DFT results

Formula; Space group; Method; Static dielectric constant
silver aluminum sulfide (AgAlS2); Pna2_1, #33; DFT (PBEsol); 8